{"formula": "monoclinic HfO2", "sg": "P21/c", "case": "F on O's site next to La on Hf's site, charge -1, spin 1/2, on the O site with 3 Hf at a mean 2.08 Å, about C1 symmetry, nucleus: Hf with 7 O at 2.05 to 2.23 Å, 3.36 Å from the atom with the most spin", "xc": "HSE06", "remark": "this charge is never the stable one", "net spin within the atom's Voronoi cell [electrons]": 0.029, "net s-electron spin within the atom's projector augmented-wave sphere [electrons]": 0.001, "d-projected spin magnetization within the atom's PAW sphere [electrons]": 0.029}
{"formula": "Os on Pt's site in free-standing monolayer 1T-PtS2", "xc": "HSE06", "remark": "such sites, shapes and spins missed their lab check", "M_tot (spin only, q = -1) [μ_B]": 1, "d(Os–S) to the nearest neighbour at q = -1 [Å]": 2.38, "Bader charge of the Os atom in charge state -1 [e]": 0.91, "M_tot (spin only, q = -2) [μ_B]": 0.0, "d(Os–S) to the nearest neighbour at q = -2 [Å]": 2.37, "Bader charge of the Os atom in charge state -2 [e]": 0.75}